r2SCAN+U predicts that Sn5Cr3Li4O16 in Cm, monoclinic has a mean Li Bader volume of 3.1 Å³, a mean Cr Bader volume of 8.1 Å³, a mean Sn Bader volume of 10.6 Å³ and a mean O Bader volume of 14.1 Å³.
r2SCAN+rVV10 predicts that ordered CsBa0.5Ca0.5Br3 in Pmmn, orthorhombic has a mean Cs Bader volume of 43.4 Å³, a mean Ba Bader volume of 27.4 Å³, a mean Ca Bader volume of 13.2 Å³ and a mean Br Bader volume of 45.2 Å³.
r2SCAN predicts that Nb2Ru5SnB2 in P4/mbm has a mean Nb Bader volume of 13.2 Å³, a mean Ru Bader volume of 15.7 Å³, a mean Sn Bader volume of 14.7 Å³ and a mean B Bader volume of 7.2 Å³.
r2SCAN predicts that Ni2SrP3 in P21/c, monoclinic has a mean Sr Bader volume of 19.9 Å³, a mean Ni Bader volume of 15.6 Å³ and a mean P Bader volume of 20.5 Å³.
r2SCAN gives Ce2Si7 in Cmmm, orthorhombic a mean Ce Bader volume of 18.9 Å³ and a mean Si Bader volume of 16.8 Å³.
r2SCAN gives SrErCuS3 in Cmcm a mean Sr Bader volume of 18.6 Å³, a mean Er Bader volume of 14.3 Å³, a mean Cu Bader volume of 13.0 Å³ and a mean S Bader volume of 27.5 Å³.
r2SCAN+rVV10 predicts that La4As2P in Cmcm, orthorhombic has a mean La Bader volume of 26.2 Å³, a mean As Bader volume of 34.4 Å³ and a mean P Bader volume of 35.8 Å³.
r2SCAN gives In4Zr3Sc in P4/mmm, tetragonal a mean Sc Bader volume of 13.9 Å³, a mean Zr Bader volume of 18.5 Å³ and a mean In Bader volume of 26.7 Å³.
r2SCAN+rVV10 gives TlNa2Sb in Fm-3m, cubic a mean Na Bader volume of 9.6 Å³, a mean Tl Bader volume of 35.5 Å³ and a mean Sb Bader volume of 50.3 Å³.
r2SCAN gives Ag6TeSe2 in C2/c a mean Ag Bader volume of 19.7 Å³, a mean Te Bader volume of 31.8 Å³ and a mean Se Bader volume of 24.2 Å³.
r2SCAN predicts that GaCu2Y in P63/mmc, hexagonal has a mean Y Bader volume of 15.3 Å³, a mean Cu Bader volume of 17.1 Å³ and a mean Ga Bader volume of 18.7 Å³.
r2SCAN gives IrNiSrGe2 in I-4m2, tetragonal a mean Sr Bader volume of 17.7 Å³, a mean Ni Bader volume of 14.2 Å³, a mean Ir Bader volume of 22.8 Å³ and a mean Ge Bader volume of 19.1 Å³.